Computed values

Within DFT-r2SCAN, orthorhombic Pt4Pd2Ge3 [Amm2] (-1% uniaxial strain parallel to [010]) is found to have a volume of 15 Å³/atom.